an O vacancy near the interface of amorphous Al2O3 on amorphous InGaZn4O7, 0.2 Å into the amorphous Al2O3 from interface 1, at a site bonded to 1 Al + 1 Ga + 2 Zn
functional: HSE06
remark: one site in one model; this method missed its lab check
A<sub>iso</sub>(67Zn) of the atom with the highest spin population, q = +1: 289.6 MHz